Calculated properties

According to transition-state theory with Eckart tunneling on ωB97M-V//ωB97X-D3(BJ), gas-phase silyl group transfer between TaF5 and Si2H6 producing Ta(SiH3)F4 and SiH3F (remark: not checked against measurements) has a log10 per-collision reaction probability (HPL, 100 °C) of -20.1, a log10 per-collision reaction probability (HPL, 200 °C) of -17.0, a log10 per-collision reaction probability (HPL, 300 °C) of -14.9 and a log10 per-collision reaction probability (HPL, 400 °C) of -13.4.
According to transition-state theory on optB88-vdW//r2SCAN+rVV10, the reaction Mo(C6H6)2 → C12H11Mo* + H* (by C-H scission, on the surface's metal atoms) at a full inhibitor layer of bis(dimethylamino)dimethylsilane (bound by SiMe2(NMe2)2 → SiC4H12N* + C2H6N*; 1.1 per nm²), less one molecule per cell, on clean TiN (100) facet (in-plane cell area 1.78 nm², pressure of the gas 10 Pa) (remark: not checked against measurements; a structure isn't fully relaxed; its electronic state is in doubt; with estimated vibrations) has a log10 of the reaction probability per surface collision at 250 °C of -9.1.
At the transition-state theory with Eckart tunneling on ωB97M-V//ωB97X-D3(BJ) level, the gas-phase ligand-exchange reaction PtF6 + AlCl3 → PtClF5 + AlCl2F (remark: not checked against measurements; in ωB97M-V at 300 °C it's limited by collisions, so only an upper bound; overstated, as the saddle lies below the reactants; the pair may be trapped as a complex; strong spin-orbit coupling is left out) shows a log10 per-collision reaction probability (HPL, 100 °C) of 0.0, a log10 per-collision reaction probability (HPL, 200 °C) of 0.0, a log10 per-collision reaction probability (HPL, 300 °C) of 0.0 and a log10 per-collision reaction probability (HPL, 400 °C) of 0.0.
According to transition-state theory on r2SCAN+rVV10, the reaction [C4H9O3P]H* + Hf(OtBu)4 → [C4H9O3P]Hf(OtBu)3* + tBuOH (Hf(OtBu)4 = tetrakis(tert-butoxo)hafnium) at a full inhibitor layer of butylphosphonic acid (bound by BuPO3H2 + OH* → PC4H10O3* + H2O; 3.4 per nm²) on a-SiO2 (4.1 OH/nm²) (in-plane cell area 1.45 nm², pressure of the gas 10 Pa) (remark: not checked against measurements; from a constrained structure, not a true saddle; one patch of a glass that a learned potential made; the slab has a lower form; the top may be a constrained point on the way into the layer; with estimated vibrations) has a log10 of the reaction probability per surface collision at 250 °C of -7.5.
According to transition-state theory with Eckart tunneling on ωB97M-V//ωB97X-D3(BJ), the gas-phase abstraction MoO2(acac)2 + H → MoO2(CH3C(O)CHC(CH2)O)(acac) + H2 (acac: acetylacetonate) (remark: not checked against measurements) has a log10 per-collision reaction probability (HPL, 100 °C) of -6.2, a log10 per-collision reaction probability (HPL, 200 °C) of -5.5, a log10 per-collision reaction probability (HPL, 300 °C) of -4.9 and a log10 per-collision reaction probability (HPL, 400 °C) of -4.5.
At the transition-state theory with Eckart tunneling on ωB97M-V//ωB97X-D3(BJ) level, the gas-phase reaction HfCpCl3 + cyclo[NHSiH2NHSiH2] → Hf(cyclo[NSiH2NHSiH2])CpCl2 + HCl (second reactant: a molecular model of a silazane ring of two Si; surface modeled: silicon nitride) (remark: not checked against measurements; a structure keeps a stray imaginary mode; a lower saddle may exist) shows a log10 per-collision reaction probability (HPL, 100 °C) of -13.5, a log10 per-collision reaction probability (HPL, 200 °C) of -12.0, a log10 per-collision reaction probability (HPL, 300 °C) of -11.1 and a log10 per-collision reaction probability (HPL, 400 °C) of -10.4.
According to transition-state theory on rev-vdW-DF2//r2SCAN+rVV10, the reaction MoCl5 → MoCl4* + Cl* at a full inhibitor layer of 2,2,6,6-tetramethyl-3,5-heptanedione (enol) (bound by Hthd → C11H19O2* + ½ H2; 1.3 per nm²), less one molecule per cell, on clean Mo(110) (in-plane cell area 1.54 nm², pressure of the gas 10 Pa) (remark: not checked against measurements; an upper limit; with estimated vibrations) has a log10 of the reaction probability per surface collision at 400 °C of 0.0.
At the transition-state theory with Eckart tunneling on ωB97M-V//ωB97X-D3(BJ) level, the gas-phase ligand exchange RhCl3 + Al(C2H5)3 → Rh(C2H5)Cl2 + Al(C2H5)2Cl (remark: not checked against measurements; in ωB97M-V at 300 °C it's limited by collisions, so only an upper bound; a ground state's spin is unsure; overstated, as the saddle lies below the reactants; the pair may be trapped as a complex) shows a log10 per-collision reaction probability (HPL, 100 °C) of 0.0, a log10 per-collision reaction probability (HPL, 200 °C) of 0.0, a log10 per-collision reaction probability (HPL, 300 °C) of 0.0 and a log10 per-collision reaction probability (HPL, 400 °C) of 0.0.
At the transition-state theory with Eckart tunneling on ωB97M-V//ωB97X-D3(BJ) level, the gas-phase reaction Hf(N(CH3)2)3Cp + cyclo[NHSiH2NHSiH2] → Hf(cyclo[NSiH2NHSiH2])(N(CH3)2)3 + CpH (second reactant: a molecular model of a silazane ring of two Si; surface modeled: silicon nitride) (remark: not checked against measurements; a structure keeps a stray imaginary mode) shows a log10 per-collision reaction probability (HPL, 100 °C) of -20.6, a log10 per-collision reaction probability (HPL, 200 °C) of -17.7, a log10 per-collision reaction probability (HPL, 300 °C) of -15.8 and a log10 per-collision reaction probability (HPL, 400 °C) of -14.4.
According to transition-state theory with Eckart tunneling on ωB97M-V//ωB97X-D3(BJ), the oxidative addition reaction [Rh(acac)] + H2O → [RhH(acac)(OH)] in the gas phase (acac: acetylacetonate) (remark: this method missed its lab check on rates; a ground state's spin is unsure; needs a change of spin, so may be far slower; may be far slower at low pressure) has a log10 of the singlet-channel reaction efficiency k/k_coll at 100 °C in the high-pressure limit of -6.4, a log10 of the singlet-channel reaction efficiency k/k_coll at 200 °C in the high-pressure limit of -6.1, a log10 of the singlet-channel reaction efficiency k/k_coll at 300 °C in the high-pressure limit of -5.9 and a log10 of the singlet-channel reaction efficiency k/k_coll at 400 °C in the high-pressure limit of -5.7.
At the transition-state theory with Eckart tunneling on ωB97M-V//ωB97X-D3(BJ) level, the gas-phase oxidative addition RhCl(CO)2 + SiH4 → RhH(SiH3)Cl(CO)2 (remark: this method missed its lab check on rates; in ωB97M-V at 300 °C it's limited by collisions, so only an upper bound; a lower saddle may exist; overstated, as the saddle lies below the reactants; may be far slower at low pressure) shows a log10 per-collision reaction probability (HPL, 100 °C) of 0.0, a log10 per-collision reaction probability (HPL, 200 °C) of 0.0, a log10 per-collision reaction probability (HPL, 300 °C) of 0.0 and a log10 per-collision reaction probability (HPL, 400 °C) of -0.1.
According to transition-state theory on rev-vdW-DF2//r2SCAN+rVV10, the reaction Mo(PhEt)2 → C16H19Mo* + H* (by C-H scission; Mo(PhEt)2 = bis(ethylbenzene)molybdenum) at a full inhibitor layer of aniline (bound by aniline → C6H6N* + ½ H2; 2.0 per nm²), less one molecule per cell, on clean W(110) (in-plane cell area 1.48 nm², pressure of the gas 10 Pa) (remark: not checked against measurements; a structure isn't fully relaxed; with estimated vibrations) has a log10 of the reaction probability per surface collision at 250 °C of 0.0.
At the transition-state theory on r2SCAN+rVV10 level, the reaction RuO4 → RuO3* + O* at a full inhibitor layer of benzenethiol (bound by PhSH → C6H5* + S* + ½ H2; 1.9 per nm²) on clean Ru(0001) (in-plane cell area 1.57 nm², pressure of the gas 10 Pa) (remark: not checked against measurements; with estimated vibrations) shows a log10 of the reaction probability per surface collision at 250 °C of 0.0.
According to transition-state theory with Eckart tunneling on ωB97M-V//ωB97X-D3(BJ) (ωB97X-V for some structures), the gas-phase reaction MoOF4 + cyclo[NHSiH2NHSiH2] → MoO(cyclo[NSiH2NHSiH2])F3 + HF (second reactant: a molecular model of a silazane ring of two Si; surface modeled: silicon nitride) (remark: not checked against measurements; a structure keeps a stray imaginary mode) has a log10 per-collision reaction probability (HPL, 100 °C) of -8.1, a log10 per-collision reaction probability (HPL, 200 °C) of -7.5, a log10 per-collision reaction probability (HPL, 300 °C) of -7.2 and a log10 per-collision reaction probability (HPL, 400 °C) of -6.9.
At the transition-state theory with Eckart tunneling on ωB97M-V//ωB97X-D3(BJ) level, the protolytic elimination of HCl from RhCl(CO)2 + H2O2 to form Rh(OOH)(CO)2 in the gas phase (remark: this method missed its lab check on rates) shows a log10 per-collision reaction probability (HPL, 100 °C) of -7.5, a log10 per-collision reaction probability (HPL, 200 °C) of -7.0, a log10 per-collision reaction probability (HPL, 300 °C) of -6.7 and a log10 per-collision reaction probability (HPL, 400 °C) of -6.5.
At the transition-state theory with Eckart tunneling on ωB97M-V//ωB97X-D3(BJ) level, the gas-phase silylation SiH3N(CH3)2 + SiH2Cl2 → SiH3SiHCl2 + HN(CH3)2 (remark: not checked against measurements) shows a log10 per-collision reaction probability (HPL, 100 °C) of -24.7, a log10 per-collision reaction probability (HPL, 200 °C) of -20.7, a log10 per-collision reaction probability (HPL, 300 °C) of -18.1 and a log10 per-collision reaction probability (HPL, 400 °C) of -16.2.